Computed values

crystal; symmetry; method; average distance from Lu to its 7 nearest neighbors [Å]
LuSeO3F; P2_1/m, monoclinic; HSE06; 2.257
LuYO3; P2/m, monoclinic; r2SCAN; 2.338